compound  symmetry  case  functional  remark  result
InAl₇N₈  Cm  W(In), an ordered alloy  DD-RSH-CAM  -  highest stable charge 3 e; lowest stable charge -1 e
2H-tungsten disulfide  P6₃/mmc  Nᵢ  r2SCAN+rVV10 with HSE06 band edges  a lower state may be missing  highest stable charge 0.00 e; lowest stable charge -1 e
rhombohedral yttrium oxyfluoride  -  P(F)  HSE06  -  highest stable charge 6 e; lowest stable charge -2 e
MgO (magnesium oxide)  Fm3̄m  Pd(Mg)  HSE06  -  highest stable charge 2 e; lowest stable charge -2 e
ZrSiO4  I41/amd  Er on Zr's site  DD-RSH-CAM  a lower state may be missing; the carriers may be the host's own; a charge may not be stable; a further charge may be stable; this method missed its lab check  highest stable charge 1 e
t-zirconia  -  Sc(Zr)  r2SCAN with HSE06 band edges  this method missed its lab check  highest stable charge 1 e; lowest stable charge -1 e
α-germanium  -  As(Ge)  DD-RSH-CAM  this method missed its lab check  highest stable charge 1 e; lowest stable charge 0.00 e
ferroelectric orthorhombic hafnium oxide  -  Kᵢ  r2SCAN with HSE06 band edges  the carriers may be the host's own; a lower state may be missing; a further charge may be stable  highest stable charge 1 e; lowest stable charge 0.00 e